We ran hybrid DFT (HSE06) on a Co_Ti center in rutile titanium(IV) oxide (P42/mnm, tetragonal) (spin magnetic moments of 3 and 2 μB in charge states +2 and +1, respectively) (remark: the same atoms are lower as another defect; one charge is never the lowest (negative U); depends on the cell's size; such values missed their lab check) and found that its effective vibrational quantum ħΩ at charge +2 along the generalized coordinate Q between charge states +2 and +1 is 22 meV, its relaxation energy in charge state +1, from the equilibrium geometry of charge state +2 is 1.13 eV, its Huang-Rhys parameter for charge state +1, from the relaxed geometry of charge state +2 is 39 and its effective vibrational quantum ħΩ at charge +1 along the generalized coordinate Q between charge states +2 and +1 is 24 meV.